| compound | system | theory | remark | result |
|---|---|---|---|---|
| CHCHN* on Co/Si-terminated CoSi$_{2}$(110) | - | RPBE//rev-vdW-DF2 | the same calculation in rev-vdW-DF2 missed its lab check | E$_{f}$ [CH$_{4}$(g)/NH$_{3}$(g)/H$_{2}$(g) reference] 2.97 eV |
| cyclo[CCCCHCHCH] adsorbed on Rh(100) | - | r²SCAN+rVV10//rev-vdW-DF2 | the same calculation in rev-vdW-DF2 missed its lab check | E$_{f}$ (vs. CH$_{4}$(g), H$_{2}$(g)) 7.80 eV |
| CCHC on Ir(100) | - | r²SCAN+rVV10//rev-vdW-DF2 | the same calculation in rev-vdW-DF2 missed its lab check | E$_{f}$ (vs. CH$_{4}$(g), H$_{2}$(g)) 4.09 eV |
| SiH$_{3}$ on Ru(0001) with 3.1 Me-amd nm⁻² preadsorbed | 1.59 nm² cell, Me-amd: N,N'-dimethylacetamidinate | rev-vdW-DF2 | this method missed its lab check on clean surfaces | E$_{f}$ (vs. SiH$_{4}$(g), H$_{2}$(g)) -2.00 eV |
| interstitial C near the interface of nitrided SiO2 on the polar faces of 4H-SiC | 5.4 Å into the 4H-SiC from interface 2, the C face, (000-1), of 4H-SiC against nitrided SiO2, bonded to 1 C + 2 Si at charge +2, bonded to 4 Si at charge -2, Fermi level at the VBM of 4H-SiC, against graphite | DFT (r2SCAN) | one site in one model; the defect moves or rebonds away from this site; its depth differs with its charge; not checked against measurements | formation energy of the defect with charge q = -2 11.23 eV |